Calculated properties

When Mo-site Cr at a (110) planar stacking fault (SF) in MoSi$_{2}$ (I4/mmm, #139) (R = 1/4[1$\bar{1}$1]) is calculated with PBEsol on r²SCAN geometries (remark: not checked against measurements), the E$_{seg}$ at the site nearest the fault plane, negative for binding is -0.135 eV.

When a free-standing (001) film of 4 cation layers cut from polar orthorhombic (Pca21) ZrO2 (polar axis c, in-plane lattice relaxed, with areas as cut, bare, faces named by its polarization as cut) is calculated with r²SCAN+rVV10 (remark: not checked against measurements; the film left that phase as it relaxed, and what it became depends on the search), the mean bond length in cation plane 1 from the P+ surface is 2.073 Å, the mean bond length in cation plane 2 from the P+ surface is 2.117 Å, the mean bond length in cation plane 3 from the P+ surface is 2.117 Å and the mean bond length in cation plane 4 from the P+ surface is 2.073 Å.

We ran r²SCAN+rVV10 in VASP on GaEt3 adsorbed on bare Ir(111) (coverage 0.98 per nm², reacted: split into GaC2H5 (on Ir) and 2 × C2H5 (on Ir), 2 Ga-C bonds opened) (remark: this method missed its lab check) and found that its energy of reactive adsorption from the gas phase, negative for exothermic adsorption is -3.80 eV.

When the reaction [C2F3O2]* + MoCl5 → Cl* + [C2F3O2]MoCl4* at a full inhibitor layer of CF3COOH (bound by CF3COOH → C2O2F3* + ½ H2; 5.6 per nm²) on bare (100) face of TiN (surface cell area 1.78 nm², p = 10 Pa) is calculated with transition-state theory on optB88-vdW//r²SCAN+rVV10 (remark: not checked against measurements; from a constrained structure, not a true saddle; with estimated vibrations), the base-10 logarithm of the unimolecular rate constant from the adsorbed state in s⁻¹ at 400 °C is -19.4.

We ran DD-RSH-CAM on a Ru substitutional on In (Ru$_{\mathrm{In}}$) in bixbyite In$_{2}$O$_{3}$ (8a site, CN = 6 (O), d$_{avg}$ = 2.18 Å) (remark: a further charge may be stable) and found that its lower limit of the stable charge states is 0.00 e.

We ran harmonic transition-state theory on optB88-vdW//rev-vdW-DF2 on RuCl(CO)$_{3}$_ads + AlH$_{3}$Cl_ads → RuHCl(CO)$_{3}$_ads + AlH$_{2}$Cl_ads over Ru(0001) (remark: the same calculation in rev-vdW-DF2 missed its lab check on barriers; only an estimate, as no saddle converged) and found that its log10 of the forward rate coefficient in s⁻¹ per surface site at 200 °C, for unit coverages of the reactants is 1.6, its log10 of the forward rate coefficient in s⁻¹ per surface site at 300 °C, for unit coverages of the reactants is 3.7 and its log10 of the forward rate coefficient in s⁻¹ per surface site at 400 °C, for unit coverages of the reactants is 5.2.

We ran r²SCAN with half a core hole on an O atom (neighbours Ga at 1.83 Å (which has 4 O), Zn at 2.03 Å (4 O), In at 2.10 Å (5 O)) in InGaZnO$_{4}$ in a low-density amorphous state at 5.24 g/cm³ (quenched, defect-free, sample ID 1, 1 eV broadening applied, energy calibrant: measured ZnO peak) (remark: such values missed their lab check; a learned potential made the glass) and found that its O K-edge absorption threshold (taken at a cross-section of 0.25 Mb) is 531.73 eV, its E$_{centroid}$ (O K-edge XAS, 528–548 eV) is 538.78 eV, its O K-edge XAS peak position (1st of 4 peaks) is 533.9 eV, its energy of the 2nd of 4 peaks in the O K-edge XANES is 536.6 eV, its O K-edge XAS peak energy E$_{peak}$ (3rd of 4) is 540.0 eV and its oxygen K-edge absorption peak energy (4th of 4 peaks) is 543.1 eV.

When the aqueous cleavage of the Si-Ge bond of SiH(GeH3)2-GeH3 (a cluster model of SiGe) by OH⁻ (3 further explicit waters, etchant at 1 mol/L, associative path) is calculated with ωB97M-V/SMD//B3LYP-D4 (remark: this method missed its lab check; the change with temperature is unreliable; ωB97M-V's barriers for Ge and SiGe are far above those from measured etch rates), the ΔG‡(80 °C, largest rise from reactants or any earlier minimum) is 65.6 kJ mol⁻¹ and the log10 of the Eyring rate constant per bond (s⁻¹) at 80 °C and 1 M etchant is 3.2.

When TaBr$_{5}$(ads) on TaSi$_{2}$(10$\bar{1}$2) with Si termination is calculated with rev-vdW-DF2 (remark: this method missed its lab check on binding energies; some starts fell apart, so it may be short-lived), the adsorption Gibbs free energy ΔG$_{ads}$(T, p) at T = 200 °C and p = 10 Pa, harmonic approximation is -0.71 eV, the adsorption Gibbs free energy ΔG$_{ads}$(T, p) at T = 300 °C and p = 10 Pa, harmonic approximation is -0.43 eV and the adsorption Gibbs free energy ΔG$_{ads}$(T, p) at T = 400 °C and p = 10 Pa, harmonic approximation is -0.14 eV.

When an N dangling bond (backed by three Ga) with added H near the interface of SiO2 on the polar faces of Al0.25Ga0.75N (1.1 Å deep in Al$_{0.25}$Ga$_{0.75}$N, interface 2, N-face (000$\bar{1}$) Al$_{0.25}$Ga$_{0.75}$N/SiO$_{2}$) is calculated with HISS (remark: one site in one model; shallow levels aren't counted; a lower structure may be missing), the stable charge from the valence band maximum to the conduction band minimum of Al$_{0.25}$Ga$_{0.75}$N is 0.00 e.

We ran r²SCAN ΔSCF on HSE06 geometries on an O atom (bonded to 2 Si at 1.62 to 1.64 Å with an angle of 145°; 3.4 Å from the defect's centre; 1.4 Å into the amorphous SiO2 from the interface) at a Si dangling bond (backed by three Si, a model of the Pb1 centre) (charge 0; spin moment 1 μB; 1.1 Å into the Si from the interface) in a stack of Si(001)–SiO$_{2}$ interface model 2 (remark: atoms' shifts narrowly missed their lab check; one small model of the interface; the mean of any spin-split line) and found that its XPS binding-energy shift of O 1s from the same atom's defect-free value is -0.04 eV.

We ran HSE06 on an O vacancy with added F near the interface of SiO2 on the polar faces of 4H-SiC (0.9 Å into the amorphous SiO$_{2}$ from interface 1, the Si face (0001) of 4H-SiC against SiO$_{2}$) (remark: one site in one model; not checked against measurements) and found that its binding energy (positive if bound) relative to interstitial F 3.2 Å into the amorphous SiO2 (Fermi level at the VBM of 4H-SiC) is 5.43 eV and its binding energy (positive if bound) relative to interstitial F 3.2 Å into the amorphous SiO2 (Fermi level at mid-gap of 4H-SiC) is 3.16 eV.